First-principles data

Formula, System, Method, Remark, Thermodynamic threshold energy at 0 K [eV]
loss of Cl⁻ from WCl5(OH) on gas-phase electron attachment to leave neutral WCl4(OH), -, B2GP-PLYP-D3(BJ)//ωB97X-D3(BJ), not checked against measurements, -1.22
loss of Cl⁻ from SF4Cl on gas-phase electron attachment to leave neutral SF4, -, CCSD(T)//ωB97X-D3(BJ), not checked against measurements, -3.41
gas-phase dissociative ionization e⁻ + GeH3(NEt2) → GeH2(NEt2)⁺ + H + 2 e⁻, -, r²SCAN-D4//ωB97X-D3(BJ), not checked against measurements, 9.56
the gas-phase dissociative electron attachment e⁻ + CoI → Co⁻ + I, -, CCSD(T)//ωB97X-D3(BJ), "not checked against measurements; includes a large, rough spin-orbit shift", 1.78
gas-phase dissociative ionization e⁻ + BH(OtBu) → B(OtBu) + H⁺ + 2 e⁻, -, B2GP-PLYP-D3(BJ)//ωB97X-D3(BJ), not checked against measurements, 15.91
Cl-loss channel forming TiCl3(PH3)⁻ in DEA to gaseous TiCl4(PH3), -, PBE0-D3(BJ)//ωB97X-D3(BJ), not checked against measurements, 1.39
gas-phase dissociative electron attachment e⁻ + InCl2(OEt) → InCl2 + OEt⁻, -, PBE0-D3(BJ)//ωB97X-D3(BJ), not checked against measurements, 1.21
F-loss channel forming ReO2⁻ in DEA to gaseous ReO2F, -, B2GP-PLYP-D3(BJ)//ωB97X-D3(BJ), not checked against measurements, 3.70
gas-phase ion-pair formation e⁻ + ZrCp2 → ZrCp⁺ + Cp⁻ + e⁻, -, ωB97M-V//ωB97X-D3(BJ), not checked against measurements, 8.49
gas-phase dissociative electron attachment e⁻ + Si(O)HMe → SiHMe + O⁻, -, B2GP-PLYP-D3(BJ)//ωB97X-D3(BJ), not checked against measurements, 5.12
the gas-phase dissociative electron attachment e⁻ + InMeI → InI + CH3⁻, -, ωB97M-V//ωB97X-D3(BJ), not checked against measurements, 0.64
gas-phase reaction e + RhHCl → RhCl + H⁺ + 2e, -, ωB97M-V//ωB97X-D3(BJ), not checked against measurements, 15.92
the gas-phase dissociative ionization e⁻ + FeOBr → FeBr + O⁺ + 2 e⁻, -, B2GP-PLYP-D3(BJ)//ωB97X-D3(BJ), not checked against measurements; a ground state's spin is unsure, 18.31
the gas-phase dissociative ionization e⁻ + AuMe(CO) → Au(CO)⁺ + CH3 + 2 e⁻, -, CCSD(T)//ωB97X-D3(BJ), not checked against measurements, 11.02
dissociative ionization of gas-phase InHF2 by electron impact to give InHF⁺ + F + 2e⁻, -, CCSD(T)//ωB97X-D3(BJ), not checked against measurements, 12.51
loss of Br⁻ from SiHClBr on gas-phase electron attachment to leave neutral SiHCl, -, r²SCAN-D4//ωB97X-D3(BJ), not checked against measurements, -0.30
the gas-phase ion-pair formation e⁻ + Hf(NMe2)2(OH) → Hf(NMe2)(OH)⁺ + NMe2⁻ + e⁻, -, ωB97M-V//ωB97X-D3(BJ), not checked against measurements, 9.33
the gas-phase dissociative electron attachment e⁻ + PtOBr2 → PtBr2 + O⁻, -, r²SCAN-D4//ωB97X-D3(BJ), not checked against measurements; a ground state's spin is unsure, 1.50
the gas-phase dissociative electron attachment e⁻ + TaI3 → TaI2⁻ + I, -, PBE0-D3(BJ)//ωB97X-D3(BJ), "not checked against measurements; includes a large, rough spin-orbit shift; a ground state's spin is unsure", 1.74
the gas-phase dissociative ionization e⁻ + CoCp(CO) → CoCp⁺ + CO + 2 e⁻, -, PBE0-D3(BJ)//ωB97X-D3(BJ), not checked against measurements, 8.74
dissociative ionization of gas-phase SnH2(AsH3) by electron impact to give SnH(AsH3)⁺ + H + 2e⁻, -, CCSD(T)//ωB97X-D3(BJ), not checked against measurements, 9.11
gas-phase dissociative ionization e⁻ + RhMeCl → RhMe⁺ + Cl + 2 e⁻, -, r²SCAN-D4//ωB97X-D3(BJ), not checked against measurements, 11.45
gas-phase dissociative electron attachment e⁻ + AlCpCl2 → AlCpCl + Cl⁻, -, PBE0-D3(BJ)//ωB97X-D3(BJ), not checked against measurements, 1.20
electron-induced heterolytic cleavage IrOCl4 → IrCl4⁺ + O⁻ in the gas phase, -, B2GP-PLYP-D3(BJ)//ωB97X-D3(BJ), not checked against measurements, 11.03
gas-phase dissociative ionization e⁻ + GaMe2(NMe2) → GaMe2⁺ + NMe2 + 2 e⁻, -, CCSD(T)//ωB97X-D3(BJ), not checked against measurements, 9.53
the gas-phase dissociative electron attachment e⁻ + SnH2(NCMe) → SnH(NCMe)⁻ (as loosely held pieces) + H, NCMe: acetonitrile, CCSD(T)//ωB97X-D3(BJ), not checked against measurements, 1.56
dissociative ionization of gas-phase Re(O)H by electron impact to give ReH⁺ + O + 2e⁻, -, CCSD(T)//ωB97X-D3(BJ), "not checked against measurements; a large triples correction; includes a large, rough spin-orbit shift; a ground state's spin is unsure", 13.72
gas-phase dissociative electron attachment e⁻ + SnHEt → SnEt⁻ + H, -, r²SCAN-D4//ωB97X-D3(BJ), not checked against measurements, 1.44
O-loss channel forming V(OH)⁻ in DEA to gaseous VO(OH), -, CCSD(T)//ωB97X-D3(BJ), not checked against measurements; some of this molecule's thresholds have a large triples correction, 5.83
loss of O⁻ from WOCl on gas-phase electron attachment to leave neutral WCl, -, ωB97M-V//ωB97X-D3(BJ), not checked against measurements, 5.98
gas-phase dissociative ionization e⁻ + GeCl3(OSiMe3) → GeCl3⁺ + OSiMe3 + 2 e⁻, -, B2GP-PLYP-D3(BJ)//ωB97X-D3(BJ), not checked against measurements, 13.02
gas-phase reaction e + ZrF(OH)3 → Zr(OH)3 + F⁺ + 2e, -, r²SCAN-D4//ωB97X-D3(BJ), not checked against measurements, 24.18